Q: What does r2SCAN ΔSCF on r2SCAN+rVV10 geometries give for a C atom (in C16H36MgN4; bonded to 3 H and C; C-C 1.50 Å; one of 2 alike) of reacted bis(N,N'-diisopropylacetamidinato)magnesium (turned into C16H36MgN4 (with H2 from the slab, on O)) on low-cristobalite SiO₂ (101) facet terminated by single silanols at 4.9/nm² (adsorbed at an areal density of 0.61/nm²) (remark: its lab check passed, but had no case like this; other products may be lower)?
A: The C 1s BE (vs. E_vac of the adsorbate-free surface, one-point calibration to experiment) is 291.56 eV.